First-principles data

Formula, Space group, System, Theory, Seebeck coefficient calculated with AMSET at 600 K and a hole concentration of 10¹⁹ cm⁻³ [μV/K], AMSET-calculated p-type power factor maximized over carrier concentration at 600 K [μW/(cm K²)], "(S²σ)_max for hole doping along the highest-PF axis (AMSET, T = 600 K) [μW/(cm K²)]", "Ratio of the maximum p-type power factor along the best axis to the worst-axis power factor at the same carrier concentration (AMSET, 600 K)", "ZT_max (p-type, T = 600 K, κph assumed)"
stannite Cu2ZnSiTe4, -, "temperature: 600, bands: hse06, carriers: holes, doping: 19", "AMSET without the carriers' screening of phonons (r²SCAN's bands fitted to HSE06's, with spin-orbit coupling)", 346, 29.4, 29.9, 1.1, 1.00
CsIr5S8 (cesium iridium sulfide), No. 12, "temperature: 600, bands: hse06, carriers: holes, doping: 19", "AMSET without the carriers' screening of phonons (r²SCAN's bands fitted to HSE06's, with spin-orbit coupling)", 583, 15.3, 29.5, 6.7, 0.71
Ge2SeS, Pmc21, "temperature: 600, bands: hse06, carriers: holes, doping: 19", "AMSET without the carriers' screening of phonons (r²SCAN's bands fitted to HSE06's, with spin-orbit coupling)", 426, 14.0, 21.5, 3.0, 0.50